Computed values

## an O vacancy near the interface of amorphous Al2O3 on ZnO(11-20), 0.6 Å into the ZnO from interface 2, at a site bonded to 1 Al + 3 Zn
r²SCAN results
remark: one site in one model; one charge is only metastable; the same calculation in HSE06 missed its lab check
(+2/+1) charge transition level above the VBM of ZnO: 1.71 eV
(+2/0) charge transition level above the VBM of ZnO: 1.51 eV
(+1/0) charge transition level above the VBM of ZnO: 1.31 eV